With HSE06+D3, we obtain for monoclinic Br32 Ga8 Ge3 Zr1 (space group #12) (remark: the magnetic order is undecided) a largest atomic moment of 1.02 μB and a magnetisation of 0.02 T.

With r²SCAN+rVV10, we obtain for NASICON Nb₂(PO₄)₃ (remark: the magnetic order is undecided) a largest atomic moment of 0.25 μB, a magnetisation of 0.05 T, a size of the spin polarisation at Fermi level of 100 % and a lead of parallel spins over the best other order of 3 meV per magnetic atom.

Calculations on monoclinic Na1 O6 Sn2 V1 (space group #14) with r²SCAN+U yield a largest atomic moment of 1.49 μB, a magnetisation of 0.00 T and a lead of parallel spins over the best other order of -2 meV per magnetic atom.

Calculations on triclinic Ba17 Cd1 Cr12 S36 (space group #1) with HSE (remark: the magnetic order is undecided) yield a largest atomic moment of 2.91 μB, a magnetisation of 0.00 T and a lead of parallel spins over the best other order of -18 meV per magnetic atom.

Calculations on rhombohedral B2 Fe1 In1 O6 (space group #148) with r²SCAN+U yield a largest atomic moment of 4.08 μB, a magnetisation of 0.00 T and a lead of parallel spins over the best other order of -7 meV per magnetic atom.

Calculations on hexagonal Ge2 Ho1 Mn6 Sn4 (space group #191) with r²SCAN (remark: 4f moments left out) yield a largest atomic moment of 3.46 μB, a magnetisation of 0.00 T, a size of the spin polarisation at Fermi level of 0.00 % and a lead of parallel spins over the best other order of -21 meV per magnetic atom.

Calculations on orthorhombic Cu1 Fe1 Ge2 Ni1 (space group #51) with r²SCAN yield a largest atomic moment of 2.21 μB, a magnetisation of 0.00 T, a size of the spin polarisation at Fermi level of 0.00 % and a lead of parallel spins over the best other order of -69 meV per magnetic atom.

Calculations on monoclinic Br16 Cl8 Mn1 Mo7 (space group #8) with r²SCAN+U+rVV10 (remark: the magnetic order is undecided) yield a largest atomic moment of 3.99 μB, a magnetisation of 0.01 T and a lead of parallel spins over the best other order of -98 meV per magnetic atom.